1. monoclinic Sr6AgN (space group #12): PET-MAD-S 1.6 (machine-learned potential) mean atomic volume 40.1 Å³/atom
2. cubic Cs2AuPbF6 (space group #225): SevenNet-l3i5 (machine-learned potential) mean atomic volume 21.1 Å³/atom
3. orthorhombic LaRhPt (space group #74): r²SCAN electron-phonon resistivity at 300 K 40.1 μΩ cm
4. cubic Sr4Zr3PbO12 (space group #229), in the Ba4Zr3PbO12 lattice: r²SCAN lowest zone-center optical phonon frequency (negative if imaginary) -155.3 cm⁻¹, average ε∞ 4.324, n∞ (orientational average) 2.079, birefringence Δn (ne − no) 0.000